First-principles data

| Compound | Symmetry | System | Functional | Remark | Atomic volume [Å³ per atom] |
|---|---|---|---|---|---|
| monoclinic Ba3SrCu4O8 | Cm | +1% biaxial strain in the (010) plane | r²SCAN | - | 16.2 |
| cubic perovskite CsZnF3 | - | - | PBEsol | - | 14.8 |
| Rh5Co | P-3m1 | - | PBEsol | - | 13.1 |
| monoclinic ordered Ta1.5Nb0.5O5 | Cm | at 4 GPa | vdW-DF | - | 14.1 |
| tetragonal Hf2VSi2 | P4/mbm | - | BLYP | - | 17.2 |
| tetragonal Ti2FeCu | P4/mmm | - | MACE-MPA-0 (machine-learned potential) | - | 13.6 |
| Sc3GeN2 | P63/mmc | at 6 GPa | PBEsol | - | 13.2 |
| Sc3CoAg2 | Cmmm | +2.4% biaxial strain in the (001) plane | r²SCAN | - | 18.6 |
| tetragonal Sr2CoBiO6 | I4/m | - | r2SCAN-L | doubtful | 12.8 |
| trigonal AlSiSb | P-3m1 | - | MACE-MPA-0 (machine-learned potential) | - | 26.6 |
| LaRhPdSbAs | P4/nmm | -3% biaxial strain in the (001) plane | PET-OMat-S (machine-learned potential) | - | 20.5 |
| triclinic SiGe3N4O2 | P1 | +3% biaxial strain in the (001) plane | SevenNet-0 (machine-learned potential) | - | 14.3 |